compound; symmetry; system; theory; result
Ag2ClBr; I-42d; (110) surface, 6.4 Å film; HSEsol; calculated minimum direct band gap 3.127 eV
FeIrCaGe2; I-4m2; point defect Ru_Fe, 1 in 5; HSE; "average DOS within approximately ±0.4 eV of the Fermi level 0.290 states/eV per atom; spin polarization P close to the Fermi level 13.86 %; net μ_spin per cell 12.51 μ_B; max. atomic spin moment ms 3.195 μ_B"
ordered PtSe1.5Te0.5; Pm; free-standing 2D crystal, 2 layers; r2SCAN+D3(BJ)+SOC; calculated minimum direct band gap 0.526 eV
AlPd2; Pnma; point defect Fe_Pd (site 2 of 2), 1 in 16; MACE-MPA-0 (machine-learned potential); substitution energy 1.55 eV